- Hg9O2F14 (P-3): r²SCAN+rVV10 net spin moment 0.00 μ_B/atom